Simulation summary

We ran r²SCAN on cubic intermetallic Zr₁₁Os₄ in Fm-3m and found that its distance between the nearest zirconium and osmium atoms is 2.69 angstrom. When RhAu3Zn7 in Cmcm is calculated with r²SCAN, the distance between the nearest rhodium and zinc atoms is 2.55 angstrom and the distance between the nearest gold and zinc atoms is 2.67 angstrom. When monoclinic Fr₂WF₇ (francium tungsten fluoride) in C2/c is calculated with r²SCAN+U, the distance between the nearest tungsten and fluorine atoms is 1.92 angstrom and the distance between the nearest francium and fluorine atoms is 2.96 angstrom. We ran r²SCAN+rVV10 on triclinic C₁₆H₁₆CuN₂O₁₀ in P-1 and found that its distance between the nearest hydrogen and oxygen atoms is 0.98 angstrom, its distance between the nearest hydrogen and carbon atoms is 1.08 angstrom, its distance between the nearest nitrogen and oxygen atoms is 1.23 angstrom, its distance between the nearest carbon and oxygen atoms is 1.24 angstrom, its nearest-neighbour spacing d(C–C) is 1.37 angstrom and its distance between the nearest copper and oxygen atoms is 1.94 angstrom. When hexagonal Gd1 H2 I4 Y1 in P-6m2 is calculated with r²SCAN+rVV10, the distance between the nearest gadolinium and hydrogen atoms is 2.31 angstrom, the distance between the nearest yttrium and hydrogen atoms is 2.31 angstrom, the distance between the nearest yttrium and iodine atoms is 3.13 angstrom and the distance between the nearest gadolinium and iodine atoms is 3.14 angstrom. When tetragonal As1 Si1 Ti1 in P4/nmm is calculated with r²SCAN, the nearest-neighbour spacing d(Si–Si) is 2.45 angstrom and the distance between the nearest titanium and arsenic atoms is 2.63 angstrom. When trigonal CaHf₂P₃ (calcium hafnium phosphide) in P-3m1 is calculated with r²SCAN, the distance between the nearest hafnium and phosphorus atoms is 2.63 angstrom and the distance between the nearest calcium and phosphorus atoms is 2.85 angstrom. We ran r²SCAN on Y2Ir4Ge3Si in P-4m2 and found that its distance between the nearest iridium and germanium atoms is 2.41 angstrom, its distance between the nearest iridium and silicon atoms is 2.44 angstrom and its distance between the nearest yttrium and iridium atoms is 3.19 angstrom. We ran r²SCAN on monoclinic intermetallic EuZn₂Sn₂ in P2₁/m and found that its distance between the nearest zinc and tin atoms is 2.59 angstrom and its distance between the nearest europium and zinc atoms is 3.41 angstrom. We ran r²SCAN+rVV10 on triclinic C₂₀H₂₈N₂O₄ in P-1 and found that its distance between the nearest hydrogen and nitrogen atoms is 1.04 angstrom, its distance between the nearest carbon and hydrogen atoms is 1.08 angstrom, its distance between the nearest carbon and oxygen atoms is 1.26 angstrom and its nearest-neighbour spacing d(C–C) is 1.34 angstrom. We ran r²SCAN on tetragonal Cu2 Fe1 Ge1 S4 in I-4 and found that its distance between the nearest germanium and sulfur atoms is 2.26 angstrom, its distance between the nearest copper and sulfur atoms is 2.29 angstrom and its distance between the nearest iron and sulfur atoms is 2.31 angstrom. We ran r²SCAN on tetragonal intermetallic Ca₂Pd₅Au₂In in P4/mbm and found that its distance between the nearest palladium and gold atoms is 2.69 angstrom, its distance between the nearest calcium and gold atoms is 2.76 angstrom and its distance between the nearest palladium and indium atoms is 2.84 angstrom. We ran r²SCAN on LaNiIrSnP in P4/nmm and found that its distance between the nearest nickel and phosphorus atoms is 2.32 angstrom, its distance between the nearest iridium and tin atoms is 2.63 angstrom and its distance between the nearest lanthanum and nickel atoms is 3.07 angstrom. We ran r²SCAN on tetragonal intermetallic TaWIr₆ in P4/mmm and found that its nearest-neighbour spacing d(Ir–Ir) is 2.71 angstrom, its distance between the nearest tungsten and iridium atoms is 2.73 angstrom and its distance between the nearest tantalum and iridium atoms is 2.75 angstrom. We ran r²SCAN on Fe8Al in I4/mmm and found that its nearest-neighbour spacing d(Fe–Fe) is 2.42 angstrom and its distance between the nearest iron and aluminum atoms is 2.53 angstrom. When orthorhombic intermetallic Sr₂Au₅Al₅ in Amm2 is calculated with r²SCAN, the distance between the nearest gold and aluminum atoms is 2.53 angstrom and the distance between the nearest strontium and gold atoms is 3.28 angstrom. When ErTl3 in Pm-3m is calculated with r²SCAN, the distance between the nearest erbium and thallium atoms is 3.33 angstrom. When tetragonal CaMg₁₄FeO₁₆ (calcium magnesium iron oxide) in P4/mmm is calculated with r²SCAN+U, the distance between the nearest magnesium and oxygen atoms is 2.02 angstrom, the distance between the nearest calcium and oxygen atoms is 2.13 angstrom and the distance between the nearest iron and oxygen atoms is 2.13 angstrom. We ran r²SCAN on CaRh2Sn2 in I4/mmm and found that its distance between the nearest rhodium and tin atoms is 2.58 angstrom and its distance between the nearest calcium and tin atoms is 3.42 angstrom. When In3GaBi4 in P-43m is calculated with r²SCAN+rVV10, the distance between the nearest indium and bismuth atoms is 2.94 angstrom and the distance between the nearest indium and gallium atoms is 3.19 angstrom. When tetragonal intermetallic PdZn₃Al₁₂ in P4/mmm is calculated with r²SCAN, the nearest-neighbour spacing d(Al–Al) is 2.76 angstrom, the distance between the nearest palladium and aluminum atoms is 2.76 angstrom and the distance between the nearest zinc and aluminum atoms is 2.79 angstrom. We ran r²SCAN on tetragonal intermetallic Ti₃Fe₂Co in P4/mmm and found that its distance between the nearest titanium and iron atoms is 2.55 angstrom and its distance between the nearest titanium and cobalt atoms is 2.59 angstrom. We ran r²SCAN+rVV10 on monoclinic C₂H₄N₁₂ in P2₁/c and found that its distance between the nearest hydrogen and nitrogen atoms is 1.02 angstrom, its nearest-neighbour spacing d(N–N) is 1.26 angstrom and its distance between the nearest carbon and nitrogen atoms is 1.33 angstrom. We ran r²SCAN on orthorhombic Ti₂Ni₃Si₄ (titanium nickel silicide) in Cmce and found that its distance between the nearest nickel and silicon atoms is 2.25 angstrom and its distance between the nearest titanium and silicon atoms is 2.68 angstrom. We ran r²SCAN+U on CoCO3 in Cmcm and found that its distance between the nearest carbon and oxygen atoms is 1.28 angstrom and its distance between the nearest cobalt and oxygen atoms is 2.10 angstrom. When YIn2Bi in P4/mmm is calculated with r²SCAN+rVV10, the nearest-neighbour spacing d(In–In) is 3.29 angstrom and the distance between the nearest yttrium and bismuth atoms is 3.29 angstrom. When tetragonal intermetallic LaMg₄Pt₂ in P4₂/mnm is calculated with r²SCAN, the distance between the nearest magnesium and platinum atoms is 2.72 angstrom and the distance between the nearest lanthanum and platinum atoms is 3.10 angstrom. When LiFePO4 in Pnma is calculated with r²SCAN+U, the distance between the nearest phosphorus and oxygen atoms is 1.53 angstrom, the distance between the nearest lithium and oxygen atoms is 1.99 angstrom and the distance between the nearest iron and oxygen atoms is 2.12 angstrom. When hexagonal TaV₂B₆ (tantalum vanadium boride) in P6/mmm is calculated with r²SCAN, the nearest-neighbour spacing d(B–B) is 1.70 angstrom, the distance between the nearest vanadium and boron atoms is 2.34 angstrom and the distance between the nearest tantalum and boron atoms is 2.36 angstrom. We ran r²SCAN on monoclinic C1 Mn2 Si2 Zr2 in C2/m and found that its distance between the nearest manganese and carbon atoms is 1.83 angstrom, its distance between the nearest manganese and silicon atoms is 2.30 angstrom and its distance between the nearest zirconium and carbon atoms is 2.42 angstrom. When orthorhombic Br2 Cl2 Cu1 K2 in Cmmm is calculated with r²SCAN+rVV10, the distance between the nearest copper and chlorine atoms is 2.26 angstrom, the distance between the nearest copper and bromine atoms is 2.44 angstrom and the distance between the nearest potassium and chlorine atoms is 3.19 angstrom. When orthorhombic Al3 Cu2 Hf2 Ir1 Zr1 in Amm2 is calculated with r²SCAN, the distance between the nearest copper and aluminum atoms is 2.49 angstrom, the distance between the nearest iridium and aluminum atoms is 2.58 angstrom, the distance between the nearest hafnium and iridium atoms is 2.72 angstrom and the distance between the nearest zirconium and iridium atoms is 2.76 angstrom.